Calculated properties

r²SCAN+U gives triclinic CrTiO<sub>3</sub> (P-1, triclinic) a maximum on-site magnetic moment of 2.44 μ_B, a spontaneous magnetization of 0.00 T and an energy gain of the FM state over the most stable alternative spin configuration of -14 meV per magnetic atom.